Computed values

According to PBEsol, rhombohedral Ga2 N5 Sc2 Y1 in R-3m, No. 166 (lattice parameters set to YSc<sub>2</sub>In<sub>2</sub>N<sub>5</sub> values) (remark: without LO-TO splitting) has a highest Γ-point phonon frequency of 559 cm⁻¹.

At the LDA level, trigonal Mo1 N2 Ti1 in P3m1, No. 156 (remark: doubtful: it includes the strain energy of another functional's geometry) shows an enthalpy of formation of -1.60 eV per atom.

At the PBE level, tetragonal Ni3 P8 Zr4 in P-4m2, No. 115 shows a mean density of states in a window of roughly ±0.4 eV centred on E<sub>F</sub> of 0.396 states/eV per atom.

According to PBE, monoclinic Ge1 Si7 Ti8 in P2/m, No. 10 (+1.2% strain applied along the [100] axis) has an a-axis lattice constant of 4.292 angstrom, a b of 7.301 angstrom, a c lattice constant of 7.619 angstrom, a density ρ of 4.544 g/cm^3, a mean distance to the closest neighbouring atom of 2.625 angstrom and a shortest Si–neighbor distance in the first coordination shell of 2.607 angstrom.

At the PBEsol level, CdInAlO4 in R3m (+1.5% biaxial strain in the (0001) plane) (remark: without LO-TO splitting) shows a highest Γ-point phonon frequency of 681 cm⁻¹.

At the PBE level, orthorhombic In1 Ni2 Sb1 in Immm, No. 71 (at 2 GPa) shows an a-axis lattice constant of 4.508 angstrom, a b of 4.505 angstrom, a c lattice constant of 6.371 angstrom, a density ρ of 9.085 g/cm^3, a mean distance to the closest neighbouring atom of 2.759 angstrom and a shortest Ni–neighbor distance in the first coordination shell of 2.758 angstrom.

According to PET-OMat-S (machine-learned potential), orthorhombic Al1 Ga4 P5 in Imm2, No. 44 (-1% (010) biaxial strain) has a strain energy of 2.281 meV per atom and an average in-plane stress (tensile positive) of -1.744 GPa.

At the CHGNet 0.3.0 (machine-learned potential) level, triclinic Al1 In3 N6 Sc2 in P1, No. 1 (+1.5% (010) biaxial strain) shows an atomic volume of 14.8 Å³ per atom.